Simulation summary

Crystal	Space group	Case	Theory	Remark	Result
monoclinic WCrN2	Cm	-	r2SCAN	doubtful: it includes the strain energy of another functional's geometry	energy of formation -0.54 eV/atom
tetragonal InCs2H5	P4/mmm	-	DD-RSH-CAM	-	theoretical smallest direct gap 3.966 eV
orthorhombic TiGeO4	Cmmm	-	r2SCAN	-	mean electron mass 0.61 m_e
tetragonal PtScNS	P4/mmm	-	mBEEF	-	volume 14.2 Å³/atom
trigonal Al3Ga2InN6	P3m1	-1.5% biaxial strain parallel to (0001)	PBEsol	doubtful	mean electronic relative permittivity 5.578; long-wavelength refractive index (mean over directions) 2.362
orthorhombic MnBa2Se4	Fmmm	uniaxial strain ε = -1% along [100]	HSE06	not the ground state	net moment 0.00 μB/atom
rhombohedral Ir3Sc4	R-3m	uniaxial strain ε = +1% along [11-20]	PBEsol	-	volume 18.2 Å³/atom
cubic Ni2Lu2O7	Fd-3m	-	BEEF-vdW	-	shear modulus (Hill average) 102.0 GPa; Young's modulus (Hill average) 257.7 GPa; elastic constant C11 308.7 GPa; elastic constant C12 116.8 GPa; elastic constant C44 106.3 GPa
trigonal VTiZr2S8	P-3m1	-	r2SCANh	-	largest spin moment on one atom 1.313 μB
monoclinic PtPdFe2Te8	C2/m	+2% biaxial strain parallel to (001)	PET-OMat-S (machine-learned potential)	-	energy relative to the unstrained cell 3.436 meV/atom; mean in-plane stress, positive in tension 1.078 GPa
Li3AuCl4	R3m	-	PBEsol	without LO-TO splitting	top optical phonon 417 cm-1
orthorhombic SnHgCuAgSe4	Aem2	-	LDA	-	energy of formation -0.11 eV/atom
orthorhombic SnBa3O4	Amm2	-	PBEsol	-	extinction coefficient at 193 nm 0.937
B5AlN4As2	R3	on the lattice of B5AlN4P2	PBEsol	-	onset of strong absorption (10 per μm) 2.847 eV; reflectance at 589 nm 26.70 %; refractive index at 589 nm 3.138; extinction coefficient at 589 nm 0.046; refractive index at 193 nm 2.849; extinction coefficient at 193 nm 1.543
trigonal In2BN3	P3m1	-	r2SCAN	-	mean electron mass 0.10 m_e
rhombohedral Al2In6Sb3As5	R3m	-	r2SCAN	-	energy of formation -0.33 eV/atom